With PW91, we obtain for monoclinic Bi$_4$Se$_3$S$_3$ (P2/m, No. 10) (remark: doubtful: it includes the strain energy of another functional's geometry) a formation energy referenced to the R-3m phases of Bi$_2$Se$_3$ and Bi$_2$S$_3$ of 6.177 meV per atom.